DFT results

B3LYP-D4/C-PCM run on the aqueous cleavage of the In-N bond of In(OH)2(H2O)-NH2 (a cluster model of InN) by OH⁻, 3 further explicit waters, etchant at 1 mol/L, hydrolysis (remark: this method missed its lab check; the metal has fewer neighbors than in many solids, so may react far more easily than its film; the metal may hold too few waters; ωB97M-V's barriers on metals are below measured ones) finished: Gibbs free energy at 25 °C of the upper point relative to the lower point (points taken from the ωB97M-V barrier) = 26.7 kJ mol⁻¹
B3LYP-D4/C-PCM run on aqueous F⁻ attack on cluster-modeled low-k organosilicate (Si(CH₃)₃-OSiH₃) with Si-O bond rupture, 3 further explicit waters, etchant at 1 mol/L, associative path (remark: this method missed its lab check) finished: Gibbs free energy at 25 °C of the upper point relative to the lower point (points taken from the ωB97M-V barrier) = 99.6 kJ mol⁻¹
B3LYP-D4/C-PCM run on the aqueous cleavage of the Si-N bond of SiF-NH at a corner of the cage Si4(NH)6, whose other corners bear H (a cluster model of silicon nitride) by water (helped by H3PO4), 3 further explicit waters, etchant at 1 mol/L, associative path (remark: this method missed its lab check; ωB97M-V's Si-N barriers are far below those from measured etch rates) finished: Gibbs free energy at 25 °C of the upper point relative to the lower point (points taken from the ωB97M-V barrier) = -1.8 kJ mol⁻¹
B3LYP-D4/C-PCM run on aqueous cleavage of the Si-O bond of Si(CH2Cl)(OH)2-OSiH3 (a cluster model of a low-k film or a silane's monolayer) by water, 3 further explicit waters, in pure water, associative path (remark: this method missed its lab check) finished: Gibbs free energy at 25 °C of the upper point relative to the lower point (points taken from the ωB97M-V barrier) = 96.9 kJ mol⁻¹
B3LYP-D4/C-PCM run on wet-etch reaction in which HF₂⁻(aq) breaks the Si-Si bond of silicon native oxide modeled as a SiH(OSiH₃)₂-SiH₃ cluster, 3 further explicit waters, etchant at 1 mol/L, associative path (remark: this method missed its lab check; rough, as its top isn't a saddle) finished: Gibbs free energy at 25 °C of the upper point relative to the lower point (points taken from the ωB97M-V barrier) = 52.8 kJ mol⁻¹
B3LYP-D4/C-PCM run on cleavage of the Si–O bond by aqueous OH⁻ in the Si(OH)₂F-OSi(OH)₃ cluster model of SiO₂, 2 further explicit waters, etchant at 1 mol/L, associative path (remark: this method missed its lab check) finished: Gibbs free energy at 25 °C of the upper point relative to the lower point (points taken from the ωB97M-V barrier) = 36.1 kJ mol⁻¹
B3LYP-D4/C-PCM run on Si-N cleavage reaction in silicon nitride wet etching by aqueous OH⁻ (model cluster Si(OH)₃-N(SiH₃)₂), 3 further explicit waters, etchant at 1 mol/L, associative path (remark: this method missed its lab check; ωB97M-V's Si-N barriers are far below those from measured etch rates) finished: Gibbs free energy at 25 °C of the upper point relative to the lower point (points taken from the ωB97M-V barrier) = 89.1 kJ mol⁻¹
B3LYP-D4/C-PCM run on the aqueous cleavage of the Hf-O bond of Hf(OH)3-OZr(OH)3 (a cluster model of doped or mixed HfO2) by H2O2 (keeping its O-O bond), 3 further explicit waters, etchant at 1 mol/L, a path on which the metal first binds the new group (remark: this method missed its lab check; the metal has fewer neighbors than in many solids, so may react far more easily than its film; the metal may hold too few waters; ωB97M-V's barriers on metals are below measured ones; forms with a further bridge, which can be much lower, were left out) finished: Gibbs free energy at 25 °C of the upper point relative to the lower point (points taken from the ωB97M-V barrier) = 50.0 kJ mol⁻¹
B3LYP-D4/C-PCM run on the aqueous cleavage of the Si-Si bond of Si(OH)3-SiH3 (a cluster model of silicon) by HF, 6 further explicit waters, etchant at 1 mol/L, associative path (remark: this method missed its lab check) finished: Gibbs free energy at 25 °C of the upper point relative to the lower point (points taken from the ωB97M-V barrier) = 88.7 kJ mol⁻¹
B3LYP-D4/C-PCM run on acid hydrolysis of the Si–O bond in the SiO₂ cluster model Si(OH)₂F-OSiH₃ by aqueous H₃O⁺, 6 further explicit waters, etchant at 1 mol/L, associative path (remark: this method missed its lab check; probably too high, as the hydronium must stay beside the bond) finished: Gibbs free energy at 25 °C of the upper point relative to the lower point (points taken from the ωB97M-V barrier) = 63.4 kJ mol⁻¹
B3LYP-D4/C-PCM run on acid hydrolysis of the Ge–Si bond in the SiGe cluster model GeH₂(SiH₃)-SiH₃ by aqueous H₃O⁺, 3 further explicit waters, etchant at 1 mol/L, direct path with no adduct (remark: this method missed its lab check; ωB97M-V's barriers for Ge and SiGe are far above those from measured etch rates) finished: Gibbs free energy at 25 °C of the upper point relative to the lower point (points taken from the ωB97M-V barrier) = 207.1 kJ mol⁻¹
B3LYP-D4/C-PCM run on Si–Ge hydrolysis (cluster: Si(GeH₃)(OH)₂-GeH₃, model for: SiGe, reagent and solvent: water), 3 further explicit waters, in pure water, associative path (remark: this method missed its lab check; ωB97M-V's barriers for Ge and SiGe are far above those from measured etch rates) finished: Gibbs free energy at 25 °C of the upper point relative to the lower point (points taken from the ωB97M-V barrier) = 84.2 kJ mol⁻¹
B3LYP-D4/C-PCM run on the aqueous cleavage of the Si-O bond of Si(CH2Cl)(OH)2-OSiH3 (a cluster model of a low-k film or a silane's monolayer) by H3PO4, 3 further explicit waters, etchant at 1 mol/L, associative path (remark: this method missed its lab check) finished: Gibbs free energy at 25 °C of the upper point relative to the lower point (points taken from the ωB97M-V barrier) = 74.7 kJ mol⁻¹
B3LYP-D4/C-PCM run on reaction of the TiO₂ model cluster Ti(OH)₃-OTi(OH)₃ with two molecules of HF in water that breaks the Ti–O bond, 3 further explicit waters, etchant at 1 mol/L, its parts already together, a path on which the metal first binds the new group (remark: this method missed its lab check; the metal has fewer neighbors than in many solids, so may react far more easily than its film; the metal may hold too few waters; ωB97M-V's barriers on metals are below measured ones; forms with a further bridge, which can be much lower, were left out) finished: Gibbs free energy at 25 °C of the upper point relative to the lower point (points taken from the ωB97M-V barrier) = 34.1 kJ mol⁻¹
B3LYP-D4/C-PCM run on aqueous-phase reaction of HO₂⁻ with the silicon cluster model Si(OH)₃-SiH₃ that breaks the Si–Si bond but not the O–O bond, 3 further explicit waters, etchant at 1 mol/L, associative path (remark: this method missed its lab check) finished: Gibbs free energy at 25 °C of the upper point relative to the lower point (points taken from the ωB97M-V barrier) = 70.0 kJ mol⁻¹
B3LYP-D4/C-PCM run on aqueous cleavage of the Si-O bond of Si(OH)3-OPO(OH)2 (a cluster model of phosphosilicate glass) by water (helped by H3PO4), 3 further explicit waters, etchant at 1 mol/L, associative path (remark: this method missed its lab check) finished: Gibbs free energy at 25 °C of the upper point relative to the lower point (points taken from the ωB97M-V barrier) = 66.5 kJ mol⁻¹
B3LYP-D4/C-PCM run on the aqueous cleavage of the Si-Si bond of Si(OH)-Si across the dimer of a nine-atom cage cut from Si(100) and capped with H (a cluster model of silicon) by water, 3 further explicit waters, in pure water, direct path with no adduct (remark: this method missed its lab check; a lower path may exist) finished: Gibbs free energy at 25 °C of the upper point relative to the lower point (points taken from the ωB97M-V barrier) = 88.0 kJ mol⁻¹
B3LYP-D4/C-PCM run on aqueous cleavage of the Ge-Ge bond of GeH2(GeH3)-GeH3 (a cluster model of germanium) by HF with HCl, 3 further explicit waters, etchant at 1 mol/L, its parts already together, direct path with no adduct (remark: this method missed its lab check; ωB97M-V's barriers for Ge and SiGe are far above those from measured etch rates) finished: Gibbs free energy at 25 °C of the upper point relative to the lower point (points taken from the ωB97M-V barrier) = 165.5 kJ mol⁻¹
B3LYP-D4/C-PCM run on aqueous cleavage of the Si-O bond of Si(OSi(OH)3)2F-OSi(OH)3 (a cluster model of SiO2) by water, 3 further explicit waters, in pure water, associative path (remark: this method missed its lab check) finished: Gibbs free energy at 25 °C of the upper point relative to the lower point (points taken from the ωB97M-V barrier) = 71.7 kJ mol⁻¹
B3LYP-D4/C-PCM run on aqueous cleavage of the Si-O bond of Si(C3H7)(OH)2-OSiH3 (a cluster model of a low-k film or a silane's monolayer) by HF2⁻, 3 further explicit waters, etchant at 1 mol/L, associative path (remark: this method missed its lab check; a lower path may exist) finished: Gibbs free energy at 25 °C of the upper point relative to the lower point (points taken from the ωB97M-V barrier) = 72.7 kJ mol⁻¹
B3LYP-D4/C-PCM run on Si–Si cleavage step in silicon wet etching by aqueous HF/acetic acid (cluster model SiH(SiH₃)₂-SiH₃), 3 further explicit waters, etchant at 1 mol/L, its parts already together, associative path (remark: this method missed its lab check) finished: Gibbs free energy at 25 °C of the upper point relative to the lower point (points taken from the ωB97M-V barrier) = 140.7 kJ mol⁻¹
B3LYP-D4/C-PCM run on aqueous cleavage of the Si-O bond of Si(OH)2-O in the ring Si(OH)2O(SiH2O)4 (a cluster model of SiO2) by F⁻, 3 further explicit waters, etchant at 1 mol/L, associative path (remark: this method missed its lab check) finished: Gibbs free energy at 25 °C of the upper point relative to the lower point (points taken from the ωB97M-V barrier) = 65.3 kJ mol⁻¹
B3LYP-D4/C-PCM run on the aqueous cleavage of the Si-N bond of Si(NH2)3-NHSi(CH3)3 (a cluster model of SiCN) by acid hydrolysis with H3O⁺, 3 further explicit waters, etchant at 1 mol/L, associative path (remark: this method missed its lab check; probably overstates the barrier, as another protonated group would leave first; ωB97M-V's Si-N barriers are far below those from measured etch rates) finished: Gibbs free energy at 25 °C of the upper point relative to the lower point (points taken from the ωB97M-V barrier) = 48.6 kJ mol⁻¹
B3LYP-D4/C-PCM run on aqueous cleavage of the B-O bond of [B(OH)3-OSiH3]⁻ (a cluster model of borosilicate glass) by H3PO4, 3 further explicit waters, etchant at 1 mol/L, dissociative path (remark: this method missed its lab check) finished: Gibbs free energy at 25 °C of the upper point relative to the lower point (points taken from the ωB97M-V barrier) = 43.8 kJ mol⁻¹